DFT results

Within PBEsol at r2SCAN's lattice, the boron-titanium pair (B_Si–Ti_Hf) in zircon-type hafnium silicate (charge -1, C2v symmetry) is found to have a mean B–O distance (defect B to 4 O neighbours) of 1.504 Å.